First-principles data

TaNbC2 (space group P4/mmm); AM05; E_form: -0.67 eV atom⁻¹